Task: estimate the r2SCAN meta-GGA result for L12 Fe3Pt (No. 221).
Answer: unit cell dimension a 3.745 Å, crystallographic density Dx 11.47 g/cm³ and avg. NN distance rNN 2.648 Å
Experimentally, it has a = 3.73 Å (L1_2, ordered, below 850 C).

Q: What does r2SCAN meta-GGA give for Ba3CoN2O (P4/mmm)?
A: The unit cell dimension a is 4.061 Å, the lattice constant c is 9.241 Å, the crystallographic density Dx is 5.609 g/cm³ and the avg. NN distance rNN is 2.311 Å.

Task: estimate the DFT (PBEsol) result for AlB2-type ScB2 (+3% [0001] uniaxial strain).
Answer: unit cell dimension a 3.117 Å, lattice constant c 3.594 Å, crystallographic density Dx 3.657 g/cm³, avg. NN distance rNN 2.047 Å, shortest bond length from Sc to its first coordination sphere 2.543 Å and longest Sc bond length in the first coordination shell 2.543 Å
Experimentally, unstrained ScB2 (P6/mmm) has a density of 3.667 g/cm³ (X-ray density). Experimentally, unstrained ScB2 (hexagonal, P6/mmm) has a = 3.146, c = 3.518 Å.

Task: estimate the r2SCAN meta-GGA result for Ni3PdIn8 (No. 221).
Answer: unit cell dimension a 6.225 Å, crystallographic density Dx 8.268 g/cm³ and avg. NN distance rNN 2.685 Å

Q: What does r2SCAN meta-GGA give for β-MoGe2 (-1.6% [001] uniaxial strain)?
A: The unit cell dimension a is 3.330 Å, the lattice constant c is 8.059 Å, the crystallographic density Dx is 8.966 g/cm³, the avg. NN distance rNN is 2.641 Å, the shortest bond length from Ge to its first coordination sphere is 2.615 Å and the longest Ge bond length in the first coordination shell is 2.747 Å.
In experiments on unstrained MoGe2 (MoSi2 type, I4/mmm), a = 3.31 Å (high-temperature phase). In experiments on unstrained MoGe2 (β, MoSi2 type, I4/mmm), the density is 8.91 g/cm³ (X-ray).

Task: estimate the HSE06 hybrid DFT result for TlBiSe2 (No. 160).
Answer: unit cell dimension a 4.227 Å, lattice constant c 23.68 Å, crystallographic density Dx 7.770 g/cm³ and avg. NN distance rNN 3.005 Å

Task: estimate the r2SCAN meta-GGA result for GaIn3As4 (No. 164).
Answer: unit cell dimension a 3.915 Å, lattice constant c 13.39 Å, crystallographic density Dx 6.667 g/cm³, avg. NN distance rNN 2.791 Å, shortest bond length from In to its first coordination sphere 2.838 Å and longest In bond length in the first coordination shell 2.865 Å

Q: What does r2SCAN meta-GGA give for TiFeIrIn (No. 216)?
A: The unit cell dimension a is 6.179 Å, the crystallographic density Dx is 11.56 g/cm³, the avg. NN distance rNN is 2.676 Å and the average distance d_avg from In to the 8 nearest atoms is 2.676 Å.

Q: What does r2SCAN meta-GGA give for Mg3RhGa2 (No. 71) (+2% [100] uniaxial strain)?
A: The unit cell dimension a is 3.333 Å, the b is 4.345 Å, the lattice constant c is 14.80 Å, the crystallographic density Dx is 4.883 g/cm³, the avg. NN distance rNN is 2.646 Å and the shortest bond length from Rh to its first coordination sphere is 2.526 Å.

Task: estimate the r2SCAN meta-GGA result for AgAu2InSb2 (No. 115).
Answer: unit cell dimension a 4.650 Å, lattice constant c 6.613 Å, crystallographic density Dx 9.987 g/cm³ and avg. NN distance rNN 2.851 Å

Q: What does r2SCAN meta-GGA give for K2FeGeTe4 (No. 121) (-1% [001] uniaxial strain)?
A: The unit cell dimension a is 8.610 Å, the lattice constant c is 7.050 Å, the crystallographic density Dx is 4.557 g/cm³, the avg. NN distance rNN is 2.858 Å, the shortest bond length from Ge to its first coordination sphere is 2.647 Å and the longest Ge bond length in the first coordination shell is 2.647 Å.

Task: estimate the r2SCAN meta-GGA result for Na2PbI4 (No. 65) ((001) in-plane biaxial strain of -2.4%).
Answer: unit cell dimension a 8.920 Å, b 12.72 Å, lattice constant c 4.669 Å, crystallographic density Dx 4.769 g/cm³, avg. NN distance rNN 3.200 Å and shortest bond length from Na to its first coordination sphere 3.180 Å

Q: What does HSE06+D3 give for InGaSSe (No. 186)?
A: The unit cell dimension a is 3.790 Å, the lattice constant c is 16.65 Å, the crystallographic density Dx is 4.737 g/cm³, the avg. NN distance rNN is 2.491 Å, the shortest bond length from Se to its first coordination sphere is 2.587 Å and the longest Se bond length in the first coordination shell is 2.587 Å.

Q: What does r2SCAN meta-GGA give for MoPt2-type WPt2 ((001) in-plane biaxial strain of +1%)?
A: The unit cell dimension a is 2.799 Å, the b is 3.997 Å, the lattice constant c is 8.242 Å, the crystallographic density Dx is 20.68 g/cm³, the avg. NN distance rNN is 2.723 Å and the shortest bond length from Pt to its first coordination sphere is 2.699 Å.

Task: estimate the HSE06 hybrid DFT result for CGe2Si5 (No. 121).
Answer: unit cell dimension a 5.216 Å, lattice constant c 10.36 Å, crystallographic density Dx 3.508 g/cm³, avg. NN distance rNN 2.107 Å, shortest bond length from C to its first coordination sphere 1.948 Å and longest C bond length in the first coordination shell 1.948 Å

Task: estimate the DFT (PBEsol) result for CsKH4N2 (Pm).
Answer: unit cell dimension a 5.141 Å, b 4.057 Å, lattice constant c 6.333 Å, crystallographic density Dx 2.641 g/cm³, avg. NN distance rNN 1.490 Å and conventional unit cell angle β 103.7 °

Q: What does r2SCAN meta-GGA give for Be2SeTe (P-4m2)?
A: The unit cell dimension a is 3.833 Å, the lattice constant c is 5.406 Å, the crystallographic density Dx is 4.695 g/cm³, the avg. NN distance rNN is 2.315 Å and the average distance d_avg from Be to the 4 nearest atoms is 2.347 Å.

Q: What does r2SCAN meta-GGA give for B35 FeGe (-3.6% [1-100] uniaxial strain)?
A: The unit cell dimension a is 4.871 Å, the lattice constant c is 4.125 Å, the crystallographic density Dx is 7.371 g/cm³, the avg. NN distance rNN is 2.456 Å, the shortest bond length from Fe to its first coordination sphere is 2.435 Å and the longest Fe bond length in the first coordination shell is 2.529 Å.
Experiment gives unstrained FeGe (hexagonal B35 (CoSn type), P6/mmm) a = 5.002, c = 4.055 Å.

Task: estimate the r2SCAN meta-GGA result for YOF (No. 129).
Answer: unit cell dimension a 3.399 Å, lattice constant c 6.047 Å, crystallographic density Dx 5.891 g/cm³, avg. NN distance rNN 2.279 Å and average distance d_avg from O to the 5 nearest atoms 2.423 Å
Experiment gives YOF (rhombohedral, R-3m) a density of 5.23 g/cm³ (powder, X-ray density, X-ray diffraction).

Task: estimate the r2SCAN meta-GGA result for SrCaO4 (No. 5) ((001) in-plane biaxial strain of +3%).
Answer: unit cell dimension a 7.232 Å, b 3.853 Å, lattice constant c 7.125 Å, crystallographic density Dx 3.685 g/cm³, avg. NN distance rNN 1.827 Å and shortest bond length from Sr to its first coordination sphere 2.536 Å

Task: estimate the r2SCAN meta-GGA result for TaNiAl2 (No. 123).
Answer: unit cell dimension a 2.847 Å, lattice constant c 6.946 Å, crystallographic density Dx 8.661 g/cm³ and avg. NN distance rNN 2.565 Å

Q: What does r2SCAN meta-GGA give for HfRhCuSi2 (No. 22)?
A: The unit cell dimension a is 5.298 Å, the b is 5.297 Å, the lattice constant c is 10.34 Å, the crystallographic density Dx is 9.184 g/cm³, the avg. NN distance rNN is 2.436 Å and the average distance d_avg from Hf to the 16 nearest atoms is 3.038 Å.

Q: What does HSE06+D3 give for Sb2S2Se (No. 166)?
A: The unit cell dimension a is 3.907 Å, the lattice constant c is 28.76 Å, the crystallographic density Dx is 5.066 g/cm³, the avg. NN distance rNN is 2.711 Å, the shortest bond length from Se to its first coordination sphere is 2.956 Å and the longest Se bond length in the first coordination shell is 2.956 Å.

Q: What does r2SCAN meta-GGA give for AcHgO6I (No. 149)?
A: The unit cell dimension a is 5.644 Å, the lattice constant c is 5.122 Å, the crystallographic density Dx is 7.644 g/cm³, the avg. NN distance rNN is 2.011 Å, the shortest bond length from Ac to its first coordination sphere is 2.535 Å and the longest Ac bond length in the first coordination shell is 2.535 Å.

Task: estimate the r2SCAN meta-GGA result for Li2BaTiO4 (No. 121) (+1.5% [001] uniaxial strain).
Answer: unit cell dimension a 5.420 Å, lattice constant c 7.293 Å, crystallographic density Dx 4.078 g/cm³, avg. NN distance rNN 1.994 Å, shortest bond length from O to its first coordination sphere 1.827 Å and longest O bond length in the first coordination shell 1.827 Å

Q: What does r2SCAN meta-GGA give for InAu2Bi (P1) (remark: doubtful: the cell's symmetry or starting geometry may have kept it from a lower structure)?
A: The unit cell dimension a is 4.148 Å, the b is 4.074 Å, the lattice constant c is 5.803 Å and the average distance d_avg from Bi to the 6 nearest atoms is 2.997 Å.

Task: estimate the r2SCAN meta-GGA result for Ca4SbTe2Cl (No. 139).
Answer: unit cell dimension a 6.266 Å, lattice constant c 12.74 Å, crystallographic density Dx 3.804 g/cm³ and avg. NN distance rNN 3.109 Å

Q: What does r2SCAN meta-GGA give for KHBr2 (No. 194)?
A: The unit cell dimension a is 5.110 Å, the lattice constant c is 12.87 Å, the crystallographic density Dx is 2.281 g/cm³, the avg. NN distance rNN is 2.103 Å and the mean nearest-neighbour distance of Br is 1.698 Å.

Q: What does r2SCAN meta-GGA give for VPd3 (Fmmm)?
A: The unit cell dimension a is 5.451 Å, the b is 5.453 Å, the lattice constant c is 7.786 Å, the crystallographic density Dx is 10.62 g/cm³, the avg. NN distance rNN is 2.726 Å and the average distance d_avg from Pd to the 12 nearest atoms is 2.735 Å.

Task: estimate the r2SCAN meta-GGA result for Ir2PtNi (No. 119).
Answer: unit cell dimension a 3.786 Å, lattice constant c 7.585 Å, crystallographic density Dx 19.49 g/cm³, avg. NN distance rNN 2.677 Å, shortest bond length from Ni to its first coordination sphere 2.677 Å and longest Ni bond length in the first coordination shell 2.680 Å

Q: What does r2SCAN meta-GGA give for ScIr3B2 (No. 191)?
A: The unit cell dimension a is 5.416 Å, the lattice constant c is 3.040 Å, the crystallographic density Dx is 13.83 g/cm³, the avg. NN distance rNN is 2.324 Å and the average distance d_avg from Ir to the 4 nearest atoms is 2.181 Å.

Task: estimate the DFT (PBEsol) result for Cu2ZnCl4 (No. 121).
Answer: unit cell dimension a 5.316 Å, lattice constant c 10.40 Å, crystallographic density Dx 3.778 g/cm³ and avg. NN distance rNN 2.277 Å